First-principles data

We ran DFT-PBEsol on As incorporated on the Al sublattice in α-aluminum oxide (charge state -2, As relaxed off-center) and found that its distance r(As–O) to the 3 nearest O atoms adjacent to As or to its site before relaxation is 2.00 Å, its As–O bond-stretching force constant k (3 closest O among the neighbours of As and of its original site) is 7.3 eV/Å², its As–O distance (4th to 6th nearest O among the neighbors of As and of its initial site) is 2.77 Å and its stretching constant k(As–O) for the 4th–6th nearest O among atoms neighboring As or its starting site is 1.5 eV/Å². When As incorporated on the Zn sublattice in ZnO (zinc oxide) (net charge +1 e) is calculated with DFT-PBEsol (remark: rough, as it relaxed to another structure than r2SCAN's; that move may be an artifact of one k-point), the As-O bond length (2 nearest O atoms) is 1.89 Å, the distance between As and its 3rd closest O neighbor is 1.92 Å and the distance between As and its 4th closest O neighbour is 2.33 Å. We ran DFT-PBEsol on As incorporated on the Mg sublattice in MgO (magnesium oxide) (net charge +3 e) and found that its As-O bond length (6 nearest O atoms) is 1.88 Å and its As–O stretching force constant for the 6 nearest O neighbors is 6.0 eV/Å². When As incorporated on the Ga sublattice in beta-gallium(III) oxide [C2/m] (octahedrally coordinated Ga site, q = +2) is calculated with DFT-PBEsol, the interatomic distance r between As and its 5th–6th closest O atoms is 1.92 Å and the bond-stretching force constant k between As and its 5th through 6th closest O atoms is 3.5 eV/Å². When As incorporated on the Hf sublattice in monoclinic hafnia [P2₁/c] (net charge -1 e) is calculated with DFT-r2SCAN, the As-O bond length (2 nearest O atoms) is 1.84 Å, the As–O stretching force constant for the 2 nearest O neighbors is 9.9 eV/Å², the distance between As and its 3rd closest O neighbor is 1.88 Å, the k_stretch(As–O) for the 3rd nearest O is 8.3 eV/Å², the distance between As and its 4th closest O neighbour is 2.55 Å and the As–O stretching force constant for the 4th nearest O atom is -0.8 eV/Å². When As on Zn's site in ZnInGaO4 [R3m] (ordered model, charge +1) is calculated with DFT-HSE06 (remark: its small supercell probably lowers the symmetry), the distance between As and its 5th closest O neighbour is 2.59 Å and the As–O stretching force constant for the 5th nearest O atom is 0.1 eV/Å².